Computed values

PBEsol on rescaled r²SCAN geometries predicts that the iodine interstitial (I_i) in orthorhombic rhodium silicide in Pnma (I on the Si site with the host atom pushed off it, p(I2) = 1 bar, assuming no compound formation) (remark: not checked against measurements; the lowest interstitial has a host atom off its site, which may take a high barrier to reach; the small cell strains the interstitial, raising its energy) has a log10 of the iodine solubility (atoms per host atom) at 100 °C of -84.1, a log10 of the iodine solubility (atoms per host atom) at 400 °C of -48.8 and a log10 of the iodine solubility (atoms per host atom) at 800 °C of -32.3.

r²SCAN+rVV10 on rescaled r²SCAN geometries gives the iodine interstitial (I_i) in tetragonal iridium oxide in P4_2/mnm (in equilibrium with I2 at 1 bar, compound phases excluded) (remark: not checked against measurements; the small cell strains the interstitial, raising its energy) a log10 of the iodine solubility (atoms per host atom) at 100 °C of -119.3, a log10 of the iodine solubility (atoms per host atom) at 400 °C of -68.5 and a log10 of the iodine solubility (atoms per host atom) at 800 °C of -44.8.